compound  case  method  remark  lower limit of log10 of the uptake rate on W(110) over that on SiO2 (150 °C)  upper limit of log10 of the uptake rate on W(110) over that on SiO2 (150 °C)
clean W(110) vs. amorphous SiO2 with 4.1 OH/nm²  initial uptake of (ethylcyclopentadienyl)(pyrrolyl)ruthenium with no inhibitor, precursor partial pressure 10 Pa  transition-state theory on r2SCAN+rVV10 (no better than guessing on published processes)  this method missed its lab check on sticking probabilities; first steps on ideal surfaces, not a film's selectivity; one patch of a glass that a learned potential made; the limits are for a further step that takes 1 s or no time; the slab has a lower form; this approach missed its lab check on selectivity; uptake on SiO2 is rough; uptake on W(110) may be too high  0.0  7.1